1. cobalt nickel silicide Co4NiSi10 [R-3m], (10-10) plane strained biaxially by +0.8%: DFT-LDA DOS within ~0.4 eV of EF 0.276 states/eV per atom, strain energy per atom 1.569 meV/atom, average in-plane normal stress (+ tensile, − compressive) 2.522 GPa
2. MoTeSe [R3m], (0001) plane strained biaxially by +3%: PBE+D3(BJ) strain energy per atom 20.32 meV/atom, average in-plane normal stress (+ tensile, − compressive) 4.952 GPa
3. strontium niobium vanadium oxide SrNb2V2O11 [R-3m]: PBE+U V/N 15.7 Å³/atom
4. TaSiC2 [R3m], -0.8% uniaxial strain along [1-100]: r²SCAN DOS within ~0.2 eV of EF 0.365 states/eV per atom, average Fermi velocity 3.751 10⁵ m/s, strain energy per atom 0.918 meV/atom, uniaxial stress (+ tensile, − compressive) -2.886 GPa